DFT results

Crystal	Space group	System	Functional	Remark	Result
Hf4 Rh3 Zn1(100)	I4/mmm	thickness t = 6.9 Å	HSE06	doubtful: it includes the strain energy of another functional's geometry	specific surface energy 1.58 J m⁻²
Br1 H1 K2 S1(010)	P21/m	thickness t = 7.2 Å	HSE06	-	calculated minimum vertical band gap 3.932 eV
Ge1 Mg8 O16 Si3	Pm	-	r²SCAN	-	average volume per atom 10.4 Å^3/atom
Ir2 Rh1(0001)	P-3m1	thickness t = 6.6 Å	LDA	-	WF 5.74 eV
Co2 Cu1 Sn4(10-11)	R-3m	thickness t = 10.5 Å	HSE06	-	calculated energy band gap 0.00 eV
Ag2 Na2 Se4 Th1(001)	C2/m	thickness t = 6.9 Å	HSE06	-	specific surface energy 0.19 J m⁻²
C6 Hf2 Ta3 V1(100)	C2/m	thickness t = 4.7 Å	HSE12s	-	WF 3.56 eV
Si2Se	Cmcm	sheet, 3 layers	r2SCAN+rVV10	doubtful: the gap is so narrow that the bands may be crossed or inverted	calculated energy band gap 0.08 eV